Relaxed structures from a DFT study of S on As's site at the As core of the 90° Shockley partial in AlAs (F-43m)

They can include metastable forms and reference structures, such as a clean host or a free molecule. Learned potentials proposed many of the starting structures, and made any amorphous part.

The defect in the dipole's cell (Al288As287S, charge +1), relaxed in r2SCAN:
576
Lattice="19.6482 -19.728 0.0167 22.0094 19.728 -0.0284 0 0 16.0645" pbc="T T T"
As 20.439 -16.857 0.035
Al 22.731 -16.026 0.033
As 15.681 -13.565 0.029
As 22.629 -13.567 0.017
Al 18.004 -12.741 0.025
As 10.989 -10.284 0.031
As 17.976 -10.273 0.012
Al 20.298 -9.454 0.006
Al 13.323 -9.448 0.009
Al 29.496 -6.252 -0.002
Al 8.616 -6.138 0.025
As 8.534 -3.668 0.029
Al 3.814 -2.871 0.029
As 38.15 -0.414 0.042
Al 1.108 0.415 0.042
As 35.476 2.84 0.041
As 7.637 2.887 -0.003
Al 37.797 3.696 0.019
As 30.664 6.076 0.03
As 16.74 6.202 -0.006
As 23.637 6.171 -0.011
Al 32.995 6.949 0.019
Al 19.045 7.013 -0.011
Al 25.974 6.978 -0.003
As 26.003 9.445 0
As 19.058 9.464 0.001
Al 14.45 10.254 0.014
Al 21.364 10.289 -0.005
Al 28.334 10.262 0.016
As 21.318 12.747 0.001
As 28.307 12.736 0.004
Al 16.689 13.56 0.022
Al 23.628 13.565 -0.002
As 23.514 16.024 -0.003
Al 18.842 16.862 0.019
As 36.215 -3.712 0.067
Al 31.773 -2.984 0.088
S 31.686 -0.685 0.095
As 3.455 -0.422 0.097
Al 7.991 0.428 0.074
Al 35.766 0.37 0.139
Al 30.658 3.581 0.072
As 14.411 12.699 0.052
Al 14.071 0.64 0.154
Al 11.526 0.647 1.531
As 12.252 -3.608 1.873
Al 24.4 0.419 1.912
As 10.965 2.984 1.937
As 16.986 -16.845 2.048
Al 19.292 -16.018 2.044
As 19.177 -13.559 2.03
As 26.065 -13.522 1.996
Al 14.485 -12.768 2.038
Al 21.484 -12.738 2.024
As 14.479 -10.284 2.024
As 21.449 -10.278 2.013
As 28.335 -10.265 1.988
Al 16.813 -9.455 2.022
Al 30.65 -9.502 1.996
Al 9.826 -9.426 2.042
Al 23.753 -9.446 2.008
As 30.634 -7.074 1.993
As 16.857 -6.982 2.018
As 23.783 -6.99 1.999
As 9.837 -6.927 2.031
Al 19.195 -6.165 2.007
Al 26.093 -6.18 1.993
Al 12.186 -6.1 1.963
As 5.039 -3.676 2.042
As 19.333 -3.699 2.004
As 26.196 -3.722 1.982
Al 14.678 -2.855 1.974
Al 21.677 -2.86 1.987
Al 28.503 -2.904 1.989
As 28.996 -0.481 1.961
As 15.188 -0.425 2.037
As 22.031 -0.41 1.966
Al 17.508 0.428 1.99
Al 39.33 0.426 2.015
As 4.233 2.867 2.018
As 17.755 2.88 1.991
As 24.701 2.872 1.973
Al 34.232 3.582 2.049
Al 20.072 3.717 1.988
Al 27.081 3.658 1.98
Al 6.485 3.763 1.981
Al 13.238 3.832 1.993
As 27.147 6.132 1.996
As 34.161 6.081 2.023
As 20.173 6.173 1.995
As 13.295 6.255 1.997
Al 29.501 6.924 2.041
Al 8.705 7.03 1.956
Al 15.605 7.017 2.002
Al 22.49 7.004 1.996
As 29.518 9.42 2.022
As 15.607 9.456 2.014
As 22.52 9.465 2.003
Al 17.904 10.282 2.006
Al 24.841 10.286 2.006
As 17.857 12.733 2.013
As 24.811 12.752 2.008
Al 20.151 13.564 2.008
Al 27.133 13.583 2.013
As 20.032 16.018 2.006
Al 22.321 16.851 2.003
As 22.011 19.306 2.014
Al 32.9 -6.206 2.067
As 32.835 -3.749 2.141
Al 7.36 -2.803 2.069
Al 35.075 -2.811 2.075
As 34.507 -0.421 2.114
Al 4.66 0.424 2.074
As 31.84 2.692 2.079
As 7.06 -0.347 2.193
Al 31.504 0.224 2.247
As 11.816 -0.42 3.738
Al 11.177 -2.811 3.937
Al 27.764 0.384 3.855
Al 35.873 0.404 3.938
Al 22.747 -16.026 4.048
As 15.693 -13.558 4.042
As 22.633 -13.57 4.032
Al 18.013 -12.737 4.037
Al 24.924 -12.737 4.02
As 10.99 -10.291 4.044
As 17.984 -10.274 4.026
As 24.883 -10.288 4.013
Al 20.304 -9.454 4.02
Al 27.183 -9.486 4
Al 13.315 -9.424 4.024
As 27.181 -7.051 4
As 20.343 -6.991 4.012
As 13.338 -6.928 4
Al 29.495 -6.33 4.004
Al 22.659 -6.159 4.005
Al 15.694 -6.138 4.02
Al 8.68 -6.036 4.042
As 29.491 -3.919 3.976
As 15.798 -3.66 4.021
As 22.787 -3.699 3.995
As 36.262 -3.729 4.027
As 8.708 -3.512 4.049
Al 3.799 -2.877 4.042
Al 18.185 -2.862 4.005
Al 25.11 -2.874 3.982
As 18.543 -0.412 4.033
As 25.434 -0.424 3.951
As 38.227 -0.411 4.017
Al 1.145 0.42 4.033
Al 14.088 0.433 4.036
Al 20.906 0.428 3.988
As 28.229 2.817 4.005
As 14.331 2.887 3.968
As 21.199 2.88 3.992
As 35.493 2.861 4.048
As 7.562 3.011 4.015
Al 16.633 3.716 3.995
Al 23.542 3.71 3.98
Al 37.81 3.708 4.024
Al 9.841 3.82 3.979
As 16.722 6.167 4.005
As 23.646 6.174 3.997
As 9.856 6.253 3.959
Al 32.994 6.94 4.028
Al 12.152 7.045 3.999
Al 19.03 6.994 4.002
Al 25.983 6.99 3.998
As 19.05 9.448 4.008
As 12.149 9.473 4.002
As 26.022 9.465 4.009
Al 14.455 10.261 4.016
Al 21.356 10.28 4.011
Al 28.356 10.298 4.019
As 14.425 12.702 4.033
As 21.313 12.738 4.014
As 28.359 12.791 4.015
Al 16.708 13.549 4.019
Al 23.622 13.56 4.014
As 23.503 16.019 4.012
Al 18.878 16.861 4.013
As 20.452 -16.854 4.051
As 3.484 -0.42 4.05
Al 30.663 3.528 4.088
As 30.668 6.04 4.056
Al 31.709 -3.043 4.217
Al 8.04 0.615 4.294
As 31.292 -0.631 4.716
Al 10.366 0.64 5.388
As 28.957 -0.61 5.738
As 10.978 2.959 5.942
As 19.175 -13.562 6.048
As 26.064 -13.52 6.044
Al 14.517 -12.732 6.046
Al 21.483 -12.742 6.041
As 14.493 -10.259 6.03
As 21.447 -10.281 6.03
As 28.338 -10.265 6.01
Al 23.751 -9.452 6.019
Al 30.646 -9.487 6.03
Al 9.827 -9.425 6.048
Al 16.825 -9.446 6.031
As 30.644 -7.056 6.032
As 16.865 -6.978 6.018
As 23.777 -6.998 6.014
As 9.838 -6.927 6.047
Al 19.201 -6.163 6.016
Al 26.087 -6.201 6.008
Al 12.184 -6.093 6.026
As 5.013 -3.709 6.042
As 19.333 -3.701 6.005
As 26.172 -3.749 5.998
As 12.246 -3.596 6.025
Al 28.49 -3.018 5.97
Al 21.675 -2.862 5.999
Al 35.15 -2.922 6.045
Al 7.323 -2.829 6.045
As 34.905 -0.46 5.988
As 22.016 -0.412 5.993
Al 17.402 0.43 6.045
Al 24.35 0.44 5.959
Al 39.363 0.429 6.013
As 4.225 2.872 6.05
As 17.738 2.875 6.006
As 24.68 2.887 5.993
Al 20.065 3.709 6
Al 27.045 3.695 5.982
Al 6.485 3.763 6.047
Al 13.25 3.77 5.96
As 13.291 6.207 5.991
As 20.168 6.168 6.009
As 27.135 6.16 6.011
As 34.202 6.153 6.04
Al 29.489 6.945 6.035
Al 8.709 7.024 5.981
Al 15.594 7.006 6.008
Al 22.488 6.995 6.006
As 15.602 9.45 6.021
As 29.513 9.435 6.028
As 22.515 9.455 6.017
Al 17.905 10.266 6.016
Al 24.837 10.273 6.018
As 17.865 12.714 6.016
As 24.801 12.736 6.021
Al 20.156 13.56 6.023
Al 27.122 13.559 6.019
As 20.042 16.018 6.021
Al 22.333 16.854 6.025
As 22.058 19.316 6.027
As 16.978 -16.847 6.065
Al 19.29 -16.023 6.061
Al 32.947 -6.282 6.082
As 32.928 -3.851 6.147
Al 14.656 -2.835 6.053
As 15.007 -0.376 6.141
Al 4.508 0.414 6.105
As 31.968 2.805 6.145
Al 34.301 3.685 6.062
As 6.802 -0.418 6.151
Al 32.664 0.429 6.441
As 10.348 -0.396 7.708
Al 27.934 0.418 7.838
As 25.541 -0.413 7.913
Al 9.871 3.796 7.948
Al 24.918 -12.695 8.037
As 17.978 -10.271 8.044
As 24.896 -10.248 8.029
Al 20.3 -9.452 8.037
Al 13.322 -9.445 8.041
Al 27.204 -9.447 8.017
As 13.364 -6.966 8.015
As 20.338 -6.987 8.029
As 27.227 -6.996 8.017
Al 15.713 -6.164 8.03
Al 22.657 -6.158 8.02
Al 29.538 -6.212 8.031
As 29.608 -3.75 8.017
As 36.283 -3.787 8.041
As 15.846 -3.699 8.021
As 22.787 -3.693 8.008
Al 18.209 -2.875 8.018
Al 25.113 -2.859 7.991
Al 10.859 -2.822 7.953
As 18.569 -0.427 8.008
As 38.295 -0.43 8.039
Al 20.898 0.431 7.992
Al 35.984 0.394 7.974
As 7.635 2.885 8.03
As 21.193 2.882 8.009
As 28.245 2.857 7.973
As 14.357 3.035 8.011
Al 23.532 3.716 8.002
Al 16.68 3.765 8.015
As 9.855 6.227 7.983
As 16.738 6.206 8.02
As 23.636 6.175 8.019
Al 12.158 7.004 8.002
Al 19.045 7.013 8.02
Al 25.972 6.983 8.023
Al 32.992 6.958 8.043
As 12.156 9.434 8.007
As 26.001 9.449 8.031
As 19.056 9.464 8.029
Al 14.459 10.23 8.041
Al 21.364 10.285 8.028
Al 28.333 10.261 8.039
As 21.318 12.743 8.034
As 28.305 12.735 8.034
Al 16.722 13.498 8.031
Al 23.629 13.562 8.033
As 23.516 16.021 8.035
Al 18.892 16.834 8.038
As 20.445 -16.855 8.073
Al 22.736 -16.022 8.069
As 15.685 -13.56 8.061
As 22.635 -13.561 8.051
Al 18.009 -12.737 8.056
As 10.988 -10.278 8.063
Al 8.615 -6.137 8.057
As 8.531 -3.668 8.062
Al 3.817 -2.874 8.066
As 3.469 -0.424 8.141
Al 1.13 0.418 8.095
Al 7.985 0.427 8.109
As 35.488 2.831 8.071
Al 30.647 3.621 8.087
Al 37.81 3.705 8.051
As 30.655 6.105 8.054
As 14.433 12.668 8.078
Al 31.929 -3.022 8.207
Al 14.074 0.64 8.187
As 32.493 -0.622 8.727
Al 11.526 0.645 9.562
As 12.252 -3.607 9.906
As 34.757 -0.61 9.852
As 28.803 -0.473 9.9
Al 24.371 0.43 9.936
As 26.064 -13.524 10.029
As 21.449 -10.278 10.044
As 28.332 -10.271 10.02
Al 30.647 -9.518 10.026
Al 23.753 -9.447 10.039
As 30.638 -7.092 10.024
As 16.854 -6.985 10.049
As 23.782 -6.99 10.028
Al 19.191 -6.167 10.037
Al 26.091 -6.181 10.019
Al 12.186 -6.099 9.995
As 19.326 -3.7 10.034
As 26.184 -3.721 10.002
Al 14.679 -2.854 10.007
Al 21.668 -2.86 10.013
Al 28.493 -2.934 10.004
As 22.013 -0.409 9.994
Al 17.512 0.43 10.024
As 17.755 2.882 10.023
As 24.692 2.878 10.003
As 10.965 2.981 9.969
Al 20.073 3.718 10.022
Al 27.066 3.672 10.008
Al 6.485 3.761 10.014
Al 13.238 3.828 10.025
As 27.141 6.142 10.028
As 34.149 6.074 10.047
As 13.295 6.249 10.029
As 20.172 6.176 10.03
Al 8.703 7.024 9.988
Al 15.608 7.007 10.035
Al 22.49 7.003 10.031
As 22.518 9.465 10.04
Al 17.907 10.27 10.044
Al 24.84 10.284 10.042
As 24.809 12.75 10.046
Al 20.155 13.554 10.047
Al 27.133 13.579 10.047
Al 22.326 16.848 10.045
As 16.986 -16.846 10.083
Al 19.296 -16.019 10.081
As 19.176 -13.56 10.064
Al 14.478 -12.774 10.067
Al 21.484 -12.738 10.057
As 14.475 -10.289 10.055
Al 16.81 -9.459 10.053
Al 9.826 -9.422 10.074
As 9.837 -6.924 10.063
Al 32.932 -6.317 10.126
As 5.037 -3.679 10.08
Al 35.149 -3.039 10.064
Al 7.359 -2.805 10.105
As 15.192 -0.424 10.07
Al 4.66 0.423 10.12
Al 39.332 0.43 10.066
As 31.761 2.78 10.146
As 4.233 2.865 10.055
Al 34.201 3.574 10.065
Al 29.49 6.943 10.07
As 15.61 9.444 10.05
As 29.514 9.433 10.052
As 17.861 12.72 10.056
As 20.037 16.01 10.052
As 22.01 19.304 10.064
As 32.895 -3.89 10.238
As 7.058 -0.349 10.231
Al 31.04 0.411 10.382
As 11.818 -0.421 11.77
Al 27.694 0.403 11.887
As 24.878 -10.293 12.044
Al 27.178 -9.493 12.031
As 27.171 -7.058 12.028
As 20.336 -6.998 12.041
As 13.338 -6.929 12.033
Al 29.487 -6.347 12.028
Al 22.651 -6.164 12.033
As 29.472 -3.935 11.993
As 22.773 -3.704 12.02
Al 18.187 -2.862 12.039
Al 25.091 -2.879 12.006
Al 11.178 -2.811 11.97
As 25.386 -0.424 11.981
As 38.106 -0.423 12.009
Al 20.913 0.427 12.031
Al 35.723 0.409 12.019
As 28.21 2.827 12.038
As 14.332 2.887 12.002
As 21.2 2.879 12.027
As 7.563 3.008 12.047
Al 16.635 3.714 12.029
Al 23.542 3.707 12.02
Al 9.841 3.816 12.011
As 9.854 6.248 11.99
As 16.723 6.166 12.042
As 23.647 6.171 12.033
Al 12.151 7.035 12.032
Al 19.029 6.996 12.041
Al 25.984 6.987 12.04
As 12.147 9.462 12.034
As 26.022 9.462 12.045
Al 21.355 10.28 12.049
As 28.359 12.791 12.049
As 20.45 -16.857 12.088
Al 22.746 -16.028 12.083
As 15.676 -13.574 12.073
As 22.629 -13.573 12.065
Al 18.001 -12.748 12.069
Al 24.921 -12.741 12.053
As 10.99 -10.29 12.075
As 17.976 -10.283 12.058
Al 20.296 -9.461 12.051
Al 13.315 -9.424 12.057
Al 15.695 -6.139 12.053
Al 8.68 -6.037 12.076
As 36.263 -3.756 12.11
As 15.799 -3.661 12.054
As 8.709 -3.513 12.083
Al 3.794 -2.878 12.08
As 3.468 -0.422 12.094
As 18.548 -0.412 12.069
Al 1.124 0.416 12.088
Al 14.091 0.432 12.069
As 35.45 2.854 12.064
Al 37.794 3.69 12.052
As 30.648 6.092 12.103
Al 32.991 6.942 12.062
As 19.047 9.452 12.054
Al 14.461 10.223 12.066
Al 28.355 10.299 12.056
As 14.438 12.653 12.106
As 21.309 12.739 12.059
Al 16.711 13.519 12.073
Al 23.619 13.559 12.053
As 23.497 16.019 12.057
Al 18.867 16.852 12.051
Al 31.688 -3.061 12.21
Al 30.623 3.606 12.153
Al 8.043 0.614 12.328
As 31.147 -0.647 12.633
Al 10.37 0.64 13.421
As 28.88 -0.634 13.749
As 28.332 -10.271 14.041
Al 23.741 -9.461 14.05
As 23.761 -7.008 14.043
Al 19.2 -6.166 14.049
Al 26.069 -6.215 14.036
As 26.133 -3.765 14.02
As 19.336 -3.703 14.038
Al 28.445 -3.052 13.988
Al 21.678 -2.865 14.037
As 22.028 -0.415 14.037
Al 24.368 0.431 14.026
As 17.739 2.873 14.041
As 24.681 2.881 14.035
As 10.979 2.959 13.975
Al 20.066 3.706 14.036
Al 27.047 3.679 14.04
Al 13.251 3.77 13.994
As 13.291 6.207 14.026
As 20.169 6.166 14.045
Al 8.707 7.02 14.012
Al 15.596 7 14.05
Al 22.489 6.993 14.042
As 16.958 -16.855 14.093
Al 19.276 -16.033 14.09
As 19.163 -13.572 14.08
As 26.062 -13.523 14.076
Al 14.509 -12.742 14.082
Al 21.473 -12.75 14.072
As 14.489 -10.266 14.062
As 21.437 -10.29 14.062
Al 16.822 -9.451 14.064
Al 30.641 -9.495 14.059
Al 9.828 -9.427 14.084
As 30.626 -7.066 14.061
As 16.864 -6.982 14.05
As 9.839 -6.928 14.079
Al 32.921 -6.277 14.116
Al 12.186 -6.094 14.059
As 5.015 -3.71 14.075
As 12.248 -3.597 14.057
Al 35.099 -2.913 14.104
Al 7.325 -2.829 14.078
Al 14.658 -2.835 14.086
As 34.794 -0.455 14.084
Al 4.51 0.413 14.137
Al 17.405 0.428 14.081
Al 39.236 0.412 14.063
As 4.226 2.87 14.082
Al 34.272 3.671 14.107
Al 6.485 3.762 14.079
As 27.137 6.148 14.054
As 34.193 6.142 14.07
Al 29.483 6.956 14.095
As 15.605 9.441 14.075
As 29.511 9.442 14.071
As 22.517 9.454 14.052
Al 17.9 10.276 14.064
Al 24.838 10.271 14.053
As 17.853 12.729 14.086
As 24.802 12.735 14.055
Al 20.145 13.571 14.065
Al 27.123 13.559 14.054
As 20.017 16.032 14.072
Al 22.311 16.86 14.063
As 21.972 19.316 14.058
As 32.876 -3.838 14.166
As 6.804 -0.418 14.184
As 15.009 -0.376 14.174
As 31.942 2.792 14.161
Al 32.509 0.378 14.333
As 10.353 -0.396 15.739
Al 27.189 -9.465 16.048
As 13.365 -6.968 16.047
As 27.192 -7.023 16.047
As 29.512 -3.815 16.039
As 22.792 -3.695 16.046
Al 25.121 -2.863 16.038
Al 10.861 -2.823 15.985
As 18.573 -0.429 16.043
As 25.595 -0.425 15.968
Al 20.905 0.427 16.032
Al 28.03 0.361 15.961
As 28.26 2.821 16.019
As 21.195 2.878 16.044
As 14.357 3.035 16.044
Al 23.534 3.712 16.043
Al 9.873 3.799 15.98
As 9.855 6.23 16.016
Al 12.158 7.01 16.035
As 12.153 9.442 16.041
Al 24.912 -12.704 16.069
As 24.883 -10.26 16.061
As 20.337 -6.989 16.062
Al 15.714 -6.165 16.063
Al 22.657 -6.16 16.056
As 15.848 -3.7 16.054
Al 18.213 -2.877 16.052
Al 16.68 3.762 16.05
